{"formula": "C (carbon)", "sg": "R-3m", "case": "2D form, number of layers: 2", "experiment": "C (graphene): work function = 4.5 eV (monolayer, neutral graphene)", "xc": "LDA", "remark": "doubtful", "WF [eV]": 4.49}
{"formula": "ordered Si0.5Sn0.25Ge0.25", "sg": "P4/mmm", "case": "(110) surface, 13.6 Å thick film", "xc": "PBEsol", "WF [eV]": 4.37}
{"formula": "CoSi2 (cobalt disilicide)", "case": "thin film exposing the (110) face, thickness ≈ 8 Å", "xc": "LDA", "WF [eV]": 5.21}
{"formula": "ScInN2", "sg": "C2/m", "case": "(010) surface, 8.0 Å film", "xc": "RPBE", "WF [eV]": 3.99}
{"formula": "rock-salt InP", "sg": "Fm-3m", "case": "(110) surface, 7.8 Å film", "experiment": "InP (F-43m): work function = 4.45 eV (single crystal, (110) face, n-type surface)", "xc": "PBE", "WF [eV]": 4.86}
{"formula": "NbCoTe2", "case": "2D form", "xc": "r²SCAN", "WF [eV]": 4.53}
{"formula": "gamma titanium aluminide", "case": "(101) surface, 4.6 Å thick film", "xc": "r²SCAN", "WF [eV]": 4.39}
{"formula": "AgCu2Al3", "sg": "P2/m", "case": "(110) surface, 7.1 Å film", "xc": "LDA", "WF [eV]": 4.63}
{"formula": "BiVS2Se2", "sg": "Pm", "case": "2D form, 1-layer", "xc": "vdW-DF-C09", "WF [eV]": 5.52}
{"formula": "MgGdGa", "sg": "P-62m", "case": "(10-10) surface, 6.3 Å thick film", "xc": "r²SCAN", "WF [eV]": 3.13}
{"formula": "MnP-type palladium monosilicide", "case": "(001) surface, 9.1 Å thick film", "xc": "PBEsol", "WF [eV]": 4.74}
{"formula": "LaO (lanthanum monoxide)", "sg": "Fm-3m", "case": "(110) surface, 3.6 Å thick film", "xc": "PBEsol", "WF [eV]": 3.17}
{"formula": "CoNiSi2", "sg": "P21", "case": "(001) surface, 17.9 Å thick film", "xc": "r²SCAN", "WF [eV]": 4.82}
{"formula": "MnP-type NiSi", "sg": "Pnma", "case": "(001) surface, 11.2 Å film", "experiment": "NiSi (Pnma): work function = 4.84 eV", "xc": "PBE", "WF [eV]": 4.44}
{"formula": "δ-AuSn", "sg": "P63/mmc", "case": "(10-10) surface, 7.5 Å film", "xc": "PBEsol", "WF [eV]": 4.27}
{"formula": "Th2Cu", "case": "thin film exposing the (101) face, thickness ≈ 9 Å", "xc": "PBEsol", "WF [eV]": 3.28}
{"formula": "TiNbO4", "sg": "I-4m2", "case": "(100) surface, 5.9 Å thick film", "xc": "PBEsol", "WF [eV]": 3.55}
{"formula": "WGeSi", "sg": "I4mm", "case": "(110) surface, 4.6 Å thick film", "xc": "PBE", "WF [eV]": 4.49}
{"formula": "MgYRu", "sg": "Cmcm", "case": "(010) surface, 13.6 Å film", "xc": "PBEsol", "WF [eV]": 3.40}
{"formula": "Te (tellurium)", "case": "thin film exposing the (001) face, approximately 10 Å thick, with Se on the outermost Te sites", "xc": "PBE+SOC", "WF [eV]": 5.48}
{"formula": "TiVGe4", "sg": "F222", "case": "(110) surface, 8.5 Å thick film", "xc": "r²SCAN", "WF [eV]": 4.04}
{"formula": "HfZrTiN3", "sg": "Imm2", "case": "(010) surface, 8.9 Å thick film", "xc": "PBEsol", "WF [eV]": 2.40}
{"formula": "HfNbC2", "sg": "R-3m", "case": "(11-20) surface, 8.0 Å thick film", "xc": "PBE", "WF [eV]": 3.60}
{"formula": "orthorhombic copper(II) sulfide", "case": "(001) surface, 21.9 Å thick film", "xc": "PBE", "WF [eV]": 3.73}
{"formula": "NbWS3Se", "sg": "C2/m", "case": "sheet, 1 layer", "xc": "rev-vdW-DF2", "remark": "doubtful", "WF [eV]": 5.84}
{"formula": "ordered SnTe1.5Se0.5", "case": "2D form", "xc": "r²SCAN+D3(BJ)", "WF [eV]": 5.35}
{"formula": "Ta2NbCN2", "sg": "Amm2", "case": "(010) surface, 4.6 Å thick film", "xc": "LDA", "WF [eV]": 4.40}
{"formula": "MnOF", "sg": "Pnma", "case": "sheet, 1 layer", "xc": "LDA", "WF [eV]": 6.95}
{"formula": "C49 hafnium digermanide", "case": "(001) surface, 3.8 Å thick film", "xc": "PBEsol", "WF [eV]": 4.44}
{"formula": "FeNi3S4", "case": "sheet", "xc": "PBE", "WF [eV]": 4.92}
{"formula": "In (indium)", "case": "thin film exposing the (001) face, approximately 11 Å thick, with Sn on the outermost In sites", "xc": "LDA", "WF [eV]": 4.33}
{"formula": "D023 hafnium trialuminide", "sg": "I4/mmm", "case": "(100) surface, 7.9 Å thick film", "xc": "PBE", "WF [eV]": 4.33}